{"compound": "nucleophilic cleavage of the Ge–H bond in GeH(GeH3)2–H (a cluster model for Ge) by the F⁻ anion in aqueous media", "system": "no further explicit waters, etchant at 1 mol/L, direct path with no adduct", "method": "LC-ωPBE-D3(BJ)/SMD//B3LYP-D4", "remark": "this method missed its lab check; with so few waters the separated reactants lie too high, so the etchant seems too reactive", "Gibbs energy of the reactant complex relative to the separated reactants (25 °C) [kJ/mol]": 17.2, "Gibbs energy of the product complex relative to the separated reactants (25 °C) [kJ/mol]": 125.5}
{"compound": "the aqueous cleavage of the Si-N bond of SiF3-N(SiH3)2 (a cluster model of silicon nitride) by HF with H3O⁺", "system": "3 further explicit waters, etchant at 1 mol/L, its parts already together, associative path", "method": "DLPNO-CCSD(T)/CBS//B3LYP-D4 plus ωB97M-V/SMD solvation", "remark": "this method missed its lab check", "Gibbs energy of the reactant complex relative to the separated reactants (25 °C) [kJ/mol]": 34.8, "Gibbs energy of the first transition state relative to the separated reactants (Si-F forms and H transfer, 25 °C) [kJ/mol]": 53.8, "Gibbs energy of the first intermediate relative to the separated reactants (adduct, 25 °C) [kJ/mol]": 35.4, "Gibbs energy of the second transition state relative to the separated reactants (H transfer, 25 °C) [kJ/mol]": 44.5, "Gibbs energy of the second intermediate relative to the separated reactants (adduct, 25 °C) [kJ/mol]": 0.5, "Gibbs energy of the third transition state relative to the separated reactants (Si-N breaks, 25 °C) [kJ/mol]": 7.8}
{"compound": "the aqueous cleavage of the Si-O bond of Si(CH3)(OH)2-OSiH3 (a cluster model of a low-k organosilicate) by H2PO4⁻", "system": "3 further explicit waters, etchant at 1 mol/L, associative path", "method": "PBE0-D3(BJ)/SMD//B3LYP-D4", "remark": "this method missed its lab check", "Gibbs energy of the reactant complex relative to the separated reactants (25 °C) [kJ/mol]": -2.3, "Gibbs energy of the first transition state relative to the separated reactants (Si-O forms, 25 °C) [kJ/mol]": 58.0, "Gibbs energy of the intermediate relative to the separated reactants (adduct, 25 °C) [kJ/mol]": 51.5, "Gibbs energy of the second transition state relative to the separated reactants (Si-O breaks and H transfer, 25 °C) [kJ/mol]": 69.2, "Gibbs energy of the product complex relative to the separated reactants (25 °C) [kJ/mol]": 3.4}
{"compound": "aqueous cleavage of the Si-N bond of Si(OSi(OH)3)(OH)2-NHSiH3 (a cluster model of nitride with silica on it) by H3PO4", "system": "plus 3 explicit H2O, etchant conc. 1 M, proceeding associatively", "method": "ωB97M-V/SMD//B3LYP-D4", "remark": "this method missed its lab check", "Gibbs energy of the reactant complex relative to the separated reactants (25 °C) [kJ/mol]": 20.0, "Gibbs energy of the first transition state relative to the separated reactants (Si-O forms, 25 °C) [kJ/mol]": 30.5, "Gibbs energy of the intermediate relative to the separated reactants (adduct, 25 °C) [kJ/mol]": -3.5, "Gibbs energy of the second transition state relative to the separated reactants (Si-N breaks, 25 °C) [kJ/mol]": 7.9, "Gibbs energy of the product complex relative to the separated reactants (25 °C) [kJ/mol]": -40.6}
{"compound": "aqueous oxidation of the Si-Si bond of SiH(SiH3)2-SiH3 (a cluster model of silicon) by H2O2 with F⁻", "system": "3 additional explicit water molecules, 1 M preassociated etchant, stepwise oxidation", "method": "ωB97M-V/SMD//B3LYP-D4", "remark": "this method missed its lab check", "Gibbs energy of the reactant complex relative to the separated reactants (25 °C) [kJ/mol]": 19.3, "Gibbs energy of the intermediate relative to the separated reactants (with the bond whole, 25 °C) [kJ/mol]": 72.5, "Gibbs energy of the second transition state relative to the separated reactants (Si-O forms, Si-Si breaks, O-O breaks and H transfer, 25 °C) [kJ/mol]": 107.3, "Gibbs energy of the product complex relative to the separated reactants (25 °C) [kJ/mol]": -458.8}
{"compound": "Ge–Ge bond scission by HF2⁻ in water for the germanium model cluster Ge(GeH3)3–GeH3", "system": "explicit solvation by 3 extra waters, 1 molar etchant, direct channel, not via an adduct", "method": "ωB97M-V/C-PCM//B3LYP-D4", "remark": "this method missed its lab check", "Gibbs energy of the reactant complex relative to the separated reactants (25 °C) [kJ/mol]": 45.6, "Gibbs energy of the intermediate relative to the separated reactants (with the bond broken and a new group on the center, 25 °C) [kJ/mol]": 155.2, "Gibbs energy of the second transition state relative to the separated reactants (2 H transfers, 25 °C) [kJ/mol]": 183.5, "Gibbs energy of the product complex relative to the separated reactants (25 °C) [kJ/mol]": 55.3}
{"compound": "aqueous-phase oxidation of GeH2(SiH3)-SiH3 (a cluster representing SiGe) at the Ge-Si bond by the HO2⁻ ion", "system": "stepwise oxidation mechanism, 3 additional explicit waters, etchant concentration 1 mol/L", "method": "ωB97M-V/SMD//B3LYP-D4", "remark": "this method missed its lab check", "Gibbs energy of the reactant complex relative to the separated reactants (25 °C) [kJ/mol]": 15.1, "Gibbs energy of the first transition state relative to the separated reactants (Si-O forms, 25 °C) [kJ/mol]": 34.1, "Gibbs energy of the intermediate relative to the separated reactants (with the bond whole, 25 °C) [kJ/mol]": 12.9, "Gibbs energy of the second transition state relative to the separated reactants (Ge-O forms, Ge-Si breaks and O-O breaks, 25 °C) [kJ/mol]": 44.2, "Gibbs energy of the product complex relative to the separated reactants (25 °C) [kJ/mol]": -417.6}
{"compound": "Ga-P bond breaking by H2O in the water-solvated Ga(OH)2(H2O)-PH2 cluster model of GaP", "system": "pure-water hydrolysis, 6 explicit water molecules added", "method": "LC-ωPBE-D3(BJ)/SMD//B3LYP-D4", "remark": "this method missed its lab check; includes the metal's uptake of water; the metal may hold too few waters", "Gibbs energy of the reactant complex relative to the separated reactants (25 °C) [kJ/mol]": -9.9, "Gibbs energy of the first transition state relative to the separated reactants (2 H transfers, 25 °C) [kJ/mol]": 41.3, "Gibbs energy of the intermediate relative to the separated reactants (with the bond whole and no new group other than water on the metal, 25 °C) [kJ/mol]": 8.3, "Gibbs energy of the product complex relative to the separated reactants (25 °C) [kJ/mol]": -19.4}
{"compound": "aqueous oxidation of the Si-Si bond of SiH(OH)-SiH2 in the ring SiH(OH)(SiH2)3 (a cluster model of amorphous silicon) by peracetic acid", "system": "stepwise oxidation mechanism, 3 additional explicit waters, etchant concentration 1 mol/L", "method": "r2SCAN-D4/SMD//B3LYP-D4", "remark": "this method missed its lab check", "Gibbs energy of the reactant complex relative to the separated reactants (25 °C) [kJ/mol]": 20.4, "Gibbs energy of the intermediate relative to the separated reactants (adduct, 25 °C) [kJ/mol]": 44.0, "Gibbs energy of the second transition state relative to the separated reactants (Si-O forms, Si-Si breaks and O-O breaks, 25 °C) [kJ/mol]": 38.7, "Gibbs energy of the product complex relative to the separated reactants (25 °C) [kJ/mol]": -526.8}
{"compound": "aqueous cleavage of the Ti-N bond of Ti(OOH)(OH)2-NHTi(OH)3 (a cluster model of titanium nitride in peroxide) by F⁻", "system": "explicit solvation by 3 further H2O, 1 mol dm⁻³ etchant, mechanism in which the metal first coordinates the new ligand", "method": "PBE0-D3(BJ)/SMD//B3LYP-D4", "remark": "this method missed its lab check; includes the metal's uptake of water; the metal may hold too few waters; forms with a further bridge, which can be much lower, were left out", "Gibbs energy of the reactant complex relative to the separated reactants (25 °C) [kJ/mol]": 16.6, "Gibbs energy of the first transition state relative to the separated reactants (Ti-F forms, 25 °C) [kJ/mol]": 36.5, "Gibbs energy of the intermediate relative to the separated reactants (with the bond whole and a new group other than water on the metal, 25 °C) [kJ/mol]": -17.6, "Gibbs energy of the second transition state relative to the separated reactants (Ti-N breaks, 25 °C) [kJ/mol]": 7.2, "Gibbs energy of the product complex relative to the separated reactants (25 °C) [kJ/mol]": -54.4}
{"compound": "Ge-Sn bond breaking by F⁻(aq) in GeSn modeled as a GeH3-SnH3 cluster", "system": "explicit solvation by 3 extra waters, 1 molar etchant, direct channel, not via an adduct", "method": "DLPNO-CCSD(T)/CBS//B3LYP-D4 plus ωB97M-V/SMD solvation", "remark": "this method missed its lab check", "Gibbs energy of the reactant complex relative to the separated reactants (25 °C) [kJ/mol]": 35.0, "Gibbs energy of the first transition state relative to the separated reactants (Ge-F forms, Ge-O forms and Ge-Sn breaks, 25 °C) [kJ/mol]": 124.7, "Gibbs energy of the intermediate relative to the separated reactants (with the bond broken and a new group on the center, 25 °C) [kJ/mol]": 116.9, "Gibbs energy of the second transition state relative to the separated reactants (H transfer, 25 °C) [kJ/mol]": 161.1, "Gibbs energy of the product complex relative to the separated reactants (25 °C) [kJ/mol]": 93.7}
{"compound": "the aqueous oxidation of the Si-H bond of SiH-H on an edge of a ten-atom cage cut from silicon and capped with H, as on a (100) face (a cluster model of silicon) by peracetic acid", "system": "3 further explicit waters, etchant at 1 mol/L, multistep oxidation", "method": "LC-ωPBE-D3(BJ)/SMD//B3LYP-D4", "remark": "this method missed its lab check", "Gibbs energy of the reactant complex relative to the separated reactants (25 °C) [kJ/mol]": 18.4, "Gibbs energy of the intermediate relative to the separated reactants (adduct, 25 °C) [kJ/mol]": 97.2, "Gibbs energy of the second transition state relative to the separated reactants (H-O forms, Si-H breaks, O-O breaks and H transfer, 25 °C) [kJ/mol]": 155.3, "Gibbs energy of the product complex relative to the separated reactants (25 °C) [kJ/mol]": -394.4}
{"compound": "silicon nitride wet-etch step in which aqueous HF with acetic acid breaks the Si-N bond of the model cluster Si(NH2)2F-NHSiH3", "system": "3 more waters included explicitly, 1 mol dm⁻³ etchant with its components already associated, proceeds associatively", "method": "ωB97M-V/SMD//B3LYP-D4", "remark": "this method missed its lab check", "Gibbs energy of the reactant complex relative to the separated reactants (25 °C) [kJ/mol]": 8.2, "Gibbs energy of the first intermediate relative to the separated reactants (adduct, 25 °C) [kJ/mol]": -52.5, "Gibbs energy of the second intermediate relative to the separated reactants (adduct, 25 °C) [kJ/mol]": -53.3, "Gibbs energy of the third transition state relative to the separated reactants (Si-O forms, 25 °C) [kJ/mol]": -35.6, "Gibbs energy of the third intermediate relative to the separated reactants (adduct, 25 °C) [kJ/mol]": -76.0, "Gibbs energy of the fourth intermediate relative to the separated reactants (adduct, 25 °C) [kJ/mol]": -82.2}
{"compound": "Si-N bond-breaking reaction in wet etching of silicon nitride by aqueous HF plus H3O⁺ (cluster model Si(NHSiH3)2(NH2)-NH2)", "system": "3 more waters included explicitly, 1 mol dm⁻³ etchant with its components already associated, proceeds associatively", "method": "r2SCAN-D4/SMD//B3LYP-D4", "remark": "this method missed its lab check", "Gibbs energy of the reactant complex relative to the separated reactants (25 °C) [kJ/mol]": -27.9, "Gibbs energy of the first transition state relative to the separated reactants (Si-F forms and 2 H transfers, 25 °C) [kJ/mol]": -14.3, "Gibbs energy of the first intermediate relative to the separated reactants (adduct, 25 °C) [kJ/mol]": -63.0, "Gibbs energy of the second intermediate relative to the separated reactants (adduct, 25 °C) [kJ/mol]": -99.5, "Gibbs energy of the product complex relative to the separated reactants (25 °C) [kJ/mol]": -151.9}
{"compound": "the aqueous cleavage of the Si-Si bond of Si(AsH2)(SiH3)(OH)-SiH3 (a cluster model of silicon with arsenic) by water", "system": "3 further explicit waters, in pure water, direct path with no adduct", "method": "PBE0-D3(BJ)/SMD//B3LYP-D4", "remark": "this method missed its lab check", "Gibbs energy of the reactant complex relative to the separated reactants (25 °C) [kJ/mol]": 7.4, "Gibbs energy of the first transition state relative to the separated reactants (Si-O forms, Si-Si breaks and H transfer, 25 °C) [kJ/mol]": 107.6, "Gibbs energy of the intermediate relative to the separated reactants (with the bond broken and a new group on the center, 25 °C) [kJ/mol]": 91.4, "Gibbs energy of the product complex relative to the separated reactants (25 °C) [kJ/mol]": -60.1}
{"compound": "the aqueous cleavage of the Si-O bond of SiF2-O in the ring SiF2O(SiH2O) (a cluster model of strained SiO2) by acid hydrolysis with H3O⁺", "system": "3 further explicit waters, etchant at 1 mol/L, associative path", "method": "LC-ωPBE-D3(BJ)/SMD//B3LYP-D4", "remark": "this method missed its lab check; probably too high, as the hydronium must stay beside the bond", "Gibbs energy of the reactant complex relative to the separated reactants (25 °C) [kJ/mol]": 34.7, "Gibbs energy of the intermediate relative to the separated reactants (adduct, 25 °C) [kJ/mol]": -3.4, "Gibbs energy of the product complex relative to the separated reactants (25 °C) [kJ/mol]": -76.4}
{"compound": "HF-induced splitting of SiH2(OH)-SnH3 (SiGeSn model cluster) at its Si–Sn bond under aqueous conditions", "system": "plus 3 explicit H2O, etchant conc. 1 M, proceeding associatively", "method": "DLPNO-CCSD(T)/CBS//B3LYP-D4 plus ωB97M-V/SMD solvation", "remark": "this method missed its lab check", "Gibbs energy of the reactant complex relative to the separated reactants (25 °C) [kJ/mol]": 25.1, "Gibbs energy of the first intermediate relative to the separated reactants (adduct, 25 °C) [kJ/mol]": 71.0, "Gibbs energy of the second intermediate relative to the separated reactants (adduct, 25 °C) [kJ/mol]": 13.0, "Gibbs energy of the third transition state relative to the separated reactants (Si-Sn breaks and H transfer, 25 °C) [kJ/mol]": 47.0, "Gibbs energy of the third intermediate relative to the separated reactants (with the bond broken and a new group on the center, 25 °C) [kJ/mol]": 24.6, "Gibbs energy of the fourth transition state relative to the separated reactants (H transfer, 25 °C) [kJ/mol]": 31.4}
{"compound": "Si–Ge bond cleavage in SiF3-GeH3 (a cluster model of SiGe) by OH⁻ in aqueous solution", "system": "plus 3 explicit H2O, etchant conc. 1 M, proceeding associatively", "method": "PBE0-D3(BJ)/SMD//B3LYP-D4", "remark": "this method missed its lab check", "Gibbs energy of the reactant complex relative to the separated reactants (25 °C) [kJ/mol]": 34.2, "Gibbs energy of the first intermediate relative to the separated reactants (adduct, 25 °C) [kJ/mol]": 14.3, "Gibbs energy of the second intermediate relative to the separated reactants (adduct, 25 °C) [kJ/mol]": -61.7, "Gibbs energy of the third transition state relative to the separated reactants (Si-Ge breaks, 25 °C) [kJ/mol]": -11.1, "Gibbs energy of the third intermediate relative to the separated reactants (with the bond broken and a new group on the center, 25 °C) [kJ/mol]": -32.9, "Gibbs energy of the fourth intermediate relative to the separated reactants (with the bond broken and a new group on the center, 25 °C) [kJ/mol]": -32.6}
{"compound": "aqueous acid attack by H3O⁺ on cluster-modeled InSb (InCl2(H2O)-SbH2) with hydrolytic In-Sb bond rupture", "system": "3 additional explicit water molecules, 1 M etchant, hydrolysis", "method": "LC-ωPBE-D3(BJ)/SMD//B3LYP-D4", "remark": "this method missed its lab check; includes the metal's uptake of water; the metal may hold too few waters", "Gibbs energy of the reactant complex relative to the separated reactants (25 °C) [kJ/mol]": 30.1, "Gibbs energy of the first transition state relative to the separated reactants (2 H transfers, 25 °C) [kJ/mol]": 90.2, "Gibbs energy of the intermediate relative to the separated reactants (with the bond whole and no new group other than water on the metal, 25 °C) [kJ/mol]": 33.3, "Gibbs energy of the product complex relative to the separated reactants (25 °C) [kJ/mol]": 33.3}
{"compound": "SiGe cluster model Si(GeH3)3-H undergoing Si-H oxidation by H2O2 in water", "system": "stepwise oxidation mechanism, 3 additional explicit waters, etchant concentration 1 mol/L", "method": "ωB97M-V/C-PCM//B3LYP-D4", "remark": "this method missed its lab check", "Gibbs energy of the reactant complex relative to the separated reactants (25 °C) [kJ/mol]": 41.9, "Gibbs energy of the intermediate relative to the separated reactants (adduct, 25 °C) [kJ/mol]": 111.2, "Gibbs energy of the second transition state relative to the separated reactants (H-O forms, Si-H breaks and O-O breaks, 25 °C) [kJ/mol]": 150.1, "Gibbs energy of the product complex relative to the separated reactants (25 °C) [kJ/mol]": -377.9}
{"compound": "two-HF pathway for Si–O cleavage in the Si(OH)3-OSiH3 model of SiO2 in aqueous solution", "system": "3 more waters included explicitly, 1 mol dm⁻³ etchant with its components already associated, proceeds associatively", "method": "LC-ωPBE-D3(BJ)/SMD//B3LYP-D4", "remark": "this method missed its lab check", "Gibbs energy of the reactant complex relative to the separated reactants (25 °C) [kJ/mol]": 23.2, "Gibbs energy of the first transition state relative to the separated reactants (Si-F forms and H transfer, 25 °C) [kJ/mol]": 62.2, "Gibbs energy of the first intermediate relative to the separated reactants (adduct, 25 °C) [kJ/mol]": 43.5, "Gibbs energy of the second transition state relative to the separated reactants (3 H transfers, 25 °C) [kJ/mol]": 47.4, "Gibbs energy of the second intermediate relative to the separated reactants (adduct, 25 °C) [kJ/mol]": 44.6, "Gibbs energy of the product complex relative to the separated reactants (25 °C) [kJ/mol]": 15.5}
{"compound": "aqueous cleavage of the Si-Cl bond of Si(OSiH3)3-Cl (a cluster model of SiO2 with leftover Cl) by HF", "system": "explicit solvation by 3 extra waters, 1 molar etchant, direct channel, not via an adduct", "method": "PBE0-D3(BJ)/SMD//B3LYP-D4", "remark": "this method missed its lab check", "Gibbs energy of the reactant complex relative to the separated reactants (25 °C) [kJ/mol]": 37.9, "Gibbs energy of the transition state relative to the separated reactants (Si-F forms, Si-Cl breaks and H transfer, 25 °C) [kJ/mol]": 58.3, "Gibbs energy of the product complex relative to the separated reactants (25 °C) [kJ/mol]": -15.0}
{"compound": "wet-etch step in which HF and H3O⁺ in water jointly break the Ga-O bond of the Ga2O3 cluster model GaF2(H2O)-OGa(OH)2(H2O)", "system": "route starting with metal binding of the new group, in 1 M pre-associated etchant with 3 extra explicit solvent waters", "method": "r2SCAN-D4/SMD//B3LYP-D4", "remark": "this method missed its lab check; includes the metal's uptake of water; the metal may hold too few waters; forms with a further bridge, which can be much lower, were left out", "Gibbs energy of the reactant complex relative to the separated reactants (25 °C) [kJ/mol]": -38.5, "Gibbs energy of the first transition state relative to the separated reactants (Ga-F forms and H transfer, 25 °C) [kJ/mol]": -10.6, "Gibbs energy of the intermediate relative to the separated reactants (with the bond whole and a new group other than water on the metal, 25 °C) [kJ/mol]": -63.5, "Gibbs energy of the second transition state relative to the separated reactants (Ga-O breaks, 25 °C) [kJ/mol]": -22.3, "Gibbs energy of the product complex relative to the separated reactants (25 °C) [kJ/mol]": -40.7}
{"compound": "aqueous cleavage of the Si-N bond of Si(NHSiH3)3-NH2 (a cluster model of silicon nitride) by water (helped by acetic acid)", "system": "plus 3 explicit H2O, etchant conc. 1 M, proceeding associatively", "method": "PBE0-D3(BJ)/SMD//B3LYP-D4", "remark": "this method missed its lab check", "Gibbs energy of the reactant complex relative to the separated reactants (25 °C) [kJ/mol]": -12.0, "Gibbs energy of the first transition state relative to the separated reactants (Si-O forms, 25 °C) [kJ/mol]": 39.5, "Gibbs energy of the first intermediate relative to the separated reactants (adduct, 25 °C) [kJ/mol]": 16.9, "Gibbs energy of the second intermediate relative to the separated reactants (adduct, 25 °C) [kJ/mol]": 12.3, "Gibbs energy of the product complex relative to the separated reactants (25 °C) [kJ/mol]": -59.6}
{"compound": "aqueous cleavage of the Si-N bond of Si(OH)2-NH in the ring Si(OH)2NH(SiH2NH) (a cluster model of silicon nitride) by F⁻", "system": "plus 3 explicit H2O, etchant conc. 1 M, proceeding associatively", "method": "ωB97M-V/C-PCM//B3LYP-D4", "remark": "this method missed its lab check", "Gibbs energy of the reactant complex relative to the separated reactants (25 °C) [kJ/mol]": 18.2, "Gibbs energy of the first transition state relative to the separated reactants (Si-F forms, 25 °C) [kJ/mol]": 36.3, "Gibbs energy of the intermediate relative to the separated reactants (adduct, 25 °C) [kJ/mol]": 11.7, "Gibbs energy of the second transition state relative to the separated reactants (Si-N breaks and 2 H transfers, 25 °C) [kJ/mol]": 11.5, "Gibbs energy of the product complex relative to the separated reactants (25 °C) [kJ/mol]": -71.3}
{"compound": "aqueous Si-N acid hydrolysis of Si(NH2)2F-NHSiH3 (SiN cluster model) with H3O⁺", "system": "no further explicit waters, etchant at 1 mol/L, associative path", "method": "PBE0-D3(BJ)/SMD//B3LYP-D4", "remark": "this method missed its lab check; with so few waters the separated reactants lie too high, so the etchant seems too reactive", "Gibbs energy of the reactant complex relative to the separated reactants (25 °C) [kJ/mol]": -75.0, "Gibbs energy of the first transition state relative to the separated reactants (Si-O forms and H transfer, 25 °C) [kJ/mol]": -15.9, "Gibbs energy of the first intermediate relative to the separated reactants (adduct, 25 °C) [kJ/mol]": -139.9, "Gibbs energy of the second transition state relative to the separated reactants (H transfer, 25 °C) [kJ/mol]": -17.5, "Gibbs energy of the second intermediate relative to the separated reactants (adduct, 25 °C) [kJ/mol]": -116.0, "Gibbs energy of the third transition state relative to the separated reactants (Si-N breaks, 25 °C) [kJ/mol]": -86.5}
{"compound": "aqueous-phase B–F hydrolysis of [BF3–F]⁻ with H3O⁺ acting as the acid", "system": "explicit solvation by 3 extra waters, 1 molar etchant, direct channel, not via an adduct", "method": "r2SCAN-D4/SMD//B3LYP-D4", "remark": "this method missed its lab check", "Gibbs energy of the reactant complex relative to the separated reactants (25 °C) [kJ/mol]": 18.3, "Gibbs energy of the transition state relative to the separated reactants (B-O forms, B-F breaks and 2 H transfers, 25 °C) [kJ/mol]": 115.4, "Gibbs energy of the product complex relative to the separated reactants (25 °C) [kJ/mol]": 42.3}
{"compound": "aqueous cleavage of the Zn-O bond of Zn(OH)(H2O)2-OIn(OH)2(H2O) (a cluster model of an oxide of In, Ga, Zn or Sn, such as IGZO or ITO) by water", "system": "pure-water hydrolysis, 3 explicit water molecules added", "method": "PBE0-D3(BJ)/SMD//B3LYP-D4", "remark": "this method missed its lab check; includes the metal's uptake of water; the metal may hold too few waters; forms with a further bridge, which can be much lower, were left out", "Gibbs energy of the reactant complex relative to the separated reactants (25 °C) [kJ/mol]": -13.5, "Gibbs energy of the transition state relative to the separated reactants (Zn-O breaks, 25 °C) [kJ/mol]": 28.3, "Gibbs energy of the product complex relative to the separated reactants (25 °C) [kJ/mol]": -0.2}
{"compound": "aqueous acid attack by H3O⁺ on cluster-modeled SnO2 (Sn(OH)3-OSn(OH)3) with hydrolytic Sn-O bond rupture", "system": "4 additional explicit water molecules, 1 M etchant, hydrolysis", "method": "PBE0-D3(BJ)/SMD//B3LYP-D4", "remark": "this method missed its lab check; includes the metal's uptake of water; the metal may hold too few waters; forms with a further bridge, which can be much lower, were left out", "Gibbs energy of the reactant complex relative to the separated reactants (25 °C) [kJ/mol]": -68.6, "Gibbs energy of the transition state relative to the separated reactants (Sn-O breaks, 25 °C) [kJ/mol]": -27.9, "Gibbs energy of the product complex relative to the separated reactants (25 °C) [kJ/mol]": -56.8}
{"compound": "the aqueous cleavage of the Si-O bond of Si(OH)2F-OSiH3 (a cluster model of SiO2) by H2O2 (keeping its O-O bond)", "system": "3 further explicit waters, etchant at 1 mol/L, associative path", "method": "ωB97M-V/C-PCM//B3LYP-D4", "remark": "this method missed its lab check", "Gibbs energy of the reactant complex relative to the separated reactants (25 °C) [kJ/mol]": 17.4, "Gibbs energy of the first intermediate relative to the separated reactants (adduct, 25 °C) [kJ/mol]": 63.0, "Gibbs energy of the second transition state relative to the separated reactants (H transfer, 25 °C) [kJ/mol]": 80.2, "Gibbs energy of the second intermediate relative to the separated reactants (adduct, 25 °C) [kJ/mol]": 72.8, "Gibbs energy of the third transition state relative to the separated reactants (Si-O breaks, 25 °C) [kJ/mol]": 73.4, "Gibbs energy of the product complex relative to the separated reactants (25 °C) [kJ/mol]": 48.5}
{"compound": "H2SO4-induced splitting of Ga(OH)2(H2O)-OGa(OH)2(H2O) (Ga2O3 model cluster) at its Ga–O bond under aqueous conditions", "system": "route starting with metal binding of the new group, in 1 M pre-associated etchant with 3 extra explicit solvent waters", "method": "r2SCAN-D4/SMD//B3LYP-D4", "remark": "this method missed its lab check; includes the metal's uptake of water; the metal may hold too few waters; forms with a further bridge, which can be much lower, were left out", "Gibbs energy of the reactant complex relative to the separated reactants (25 °C) [kJ/mol]": -47.9, "Gibbs energy of the first transition state relative to the separated reactants (Ga-O forms, 25 °C) [kJ/mol]": -26.9, "Gibbs energy of the intermediate relative to the separated reactants (with the bond whole and a new group other than water on the metal, 25 °C) [kJ/mol]": -71.7, "Gibbs energy of the second transition state relative to the separated reactants (Ga-O breaks, 25 °C) [kJ/mol]": -14.1, "Gibbs energy of the product complex relative to the separated reactants (25 °C) [kJ/mol]": -47.2}
{"compound": "the aqueous cleavage of the Si-N bond of Si(OSiH3)3-NHSiH3 (a cluster model of silicon oxynitride) by H3PO4", "system": "3 further explicit waters, etchant at 1 mol/L, associative path", "method": "ωB97M-V/C-PCM//B3LYP-D4", "remark": "this method missed its lab check", "Gibbs energy of the reactant complex relative to the separated reactants (25 °C) [kJ/mol]": 28.6, "Gibbs energy of the first transition state relative to the separated reactants (Si-O forms, 25 °C) [kJ/mol]": 60.5, "Gibbs energy of the intermediate relative to the separated reactants (adduct, 25 °C) [kJ/mol]": 23.4, "Gibbs energy of the second transition state relative to the separated reactants (Si-N breaks, 25 °C) [kJ/mol]": 27.6, "Gibbs energy of the product complex relative to the separated reactants (25 °C) [kJ/mol]": -12.2}